AlNi (Pm-3m), argon atoms randomly occupying aluminum lattice sites, concentration 6% on the aluminum sublattice, 2.8 per 100 sites overall; DFT (PBEsol) (remark: many defects may have changed form on relaxing); root-mean-square displacement of atoms from their ideal lattice positions: 0.14 Å; ε₁,max over all cells, relative to the perfect crystal at equal volume, ±2 points: 0.8 %
RuAl (Pm-3m), randomly placed Si atoms on Al sites, 11.8 per 100 lattice sites, or 24% of the Al sites; DFT (PBEsol); root-mean-square displacement of atoms from their ideal lattice positions: 0.05 Å; ε₁,max over all cells, relative to the perfect crystal at equal volume, ±2 points: 0.2 %
Mo (Im-3m), indium atoms randomly occupying molybdenum lattice sites, concentration of 3.0 per 100 host sites; DFT (PBEsol); root-mean-square displacement of atoms from their ideal lattice positions: 0.04 Å; ε₁,max over all cells, relative to the perfect crystal at equal volume, ±2 points: 0.1 %
NiSi (Pnma), zinc atoms randomly occupying silicon lattice sites, concentration 24% on the silicon sublattice, 12.0 per 100 sites overall; DFT (PBEsol) (remark: a cell changed shape, which a film might not allow); root-mean-square displacement of atoms from their ideal lattice positions: 0.14 Å; ε₁,max over all cells, relative to the perfect crystal at equal volume, ±2 points: 8.8 %
W (Im-3m), indium atoms randomly occupying tungsten lattice sites, concentration of 12.0 per 100 host sites; DFT (PBEsol); root-mean-square displacement of atoms from their ideal lattice positions: 0.08 Å; ε₁,max over all cells, relative to the perfect crystal at equal volume, ±2 points: 0.1 %
LaSi2 (I41/amd), antisite disorder, long-range order parameter 0.74, where 1 is ordered and 0 random; DFT (PBEsol) (remark: from only two cells; the lattice partly rebuilt itself on relaxing; a cell changed shape, which a film might not allow; not fully relaxed); root-mean-square displacement of atoms from their ideal lattice positions: 0.92 Å; ε₁,max over all cells, relative to the perfect crystal at equal volume, ±2 points: 5.3 %
Ru (P6_3/mmc), manganese atoms randomly occupying ruthenium lattice sites, 3.1 for every 100 sites of the host lattice, starting from ferromagnetic order; DFT (PBEsol); root-mean-square displacement of atoms from their ideal lattice positions: 0.02 Å; ε₁,max over all cells, relative to the perfect crystal at equal volume, ±2 points: 0.2 %
ZrSi2 (Cmcm), carbon atoms randomly occupying silicon lattice sites, concentration 9% on the silicon sublattice, 5.9 per 100 sites overall; DFT (PBEsol); root-mean-square displacement of atoms from their ideal lattice positions: 0.18 Å; ε₁,max over all cells, relative to the perfect crystal at equal volume, ±2 points: 1.0 %
CuAl2 (I4/mcm), randomly placed Pt atoms on Cu sites, 11.9 per 100 lattice sites, or 36% of the Cu sites; DFT (PBEsol); root-mean-square displacement of atoms from their ideal lattice positions: 0.07 Å; ε₁,max over all cells, relative to the perfect crystal at equal volume, ±2 points: 1.2 %
TiAl3 (I4/mmm), titanium atoms randomly occupying aluminum lattice sites, Strukturbericht D0_22, 12.0 per 100 sites (16% on the Al sublattice), moments initially set parallel; DFT (PBEsol) (remark: from only two cells; relaxed without spin); root-mean-square displacement of atoms from their ideal lattice positions: 0.06 Å; ε₁,max over all cells, relative to the perfect crystal at equal volume, ±2 points: 1.9 %
Al3Ru2 (I4/mmm), ruthenium atoms randomly occupying aluminum lattice sites, 5% of Al sites or 3.0 defects per 100 total sites, initial magnetic moments parallel; DFT (PBEsol) (remark: relaxed without spin); root-mean-square displacement of atoms from their ideal lattice positions: 0.05 Å; ε₁,max over all cells, relative to the perfect crystal at equal volume, ±2 points: 1.3 %
TiAl2 (Cmmm), chemical (antisite) disorder, chemical long-range order -0.01 (1 ordered, 0 random), spin-polarized from a ferromagnetic start; DFT (PBEsol) (remark: relaxed without spin); root-mean-square displacement of atoms from their ideal lattice positions: 0.12 Å; ε₁,max over all cells, relative to the perfect crystal at equal volume, ±2 points: 2.6 %
Ir (Fm-3m), titanium atoms randomly occupying iridium lattice sites, concentration of 5.8 per 100 host sites; DFT (PBEsol); root-mean-square displacement of atoms from their ideal lattice positions: 0.03 Å; ε₁,max over all cells, relative to the perfect crystal at equal volume, ±2 points: 0.1 %